Simulation summary

| Crystal | Space group | System | Theory | Compression modulus [GPa] |
|---|---|---|---|---|
| As₃GaIn₃Sb | Cm | - | PET-MAD-S 1.6+D3(BJ) (machine-learned potential) | 54 |
| Ag₂MnO₂Se₂Sr₂ | I4/mmm | - | DFT-r2SCAN | 70 |
| GePdPtSi | Pm | - | SevenNet-l3i5 (machine-learned potential) | 141 |
| cubic Laves phase Ir₂Sc | - | in the unit cell of UIr₂ | DFT-r2SCAN | 172 |
| Cu₇Pt₅ | Cmmm | - | EAM (force field) | 172 |
| Au₂BiInNi | P3m1 | - | MACE-MPA-0 (machine-learned potential) | 59 |
| ScGaV2O8 | P-1 | - | PET-OMAD-S (machine-learned potential) | 127 |
| B2 PdAl | Pm-3m | - | PET-OMAD-S (machine-learned potential) | 154 |
| CdNa₂STe | P3m1 | - | BEEF-vdW | 26 |
| Al₂Ga₂NP₃ | P3m1 | - | DFT-PBEsol | 98 |
| AsInPd₂Zr₂ | I4̄2d | - | DFT-r2SCAN | 130 |
| MgB2O4 | I4/m | - | SevenNet-l3i5 (machine-learned potential) | 48 |
| Hf4Mo | R-3m | - | WC | 134 |
| Br₆NiSr | R3̄ | - | DFT-PBEsol | 30 |
| CdF₄Pb | P4/mmm | - | DFT-PBEsol | 92 |
| zinc aluminum telluride (ZnAl₂Te₄) | P4̄2m | - | DFT-HSE06 | 36 |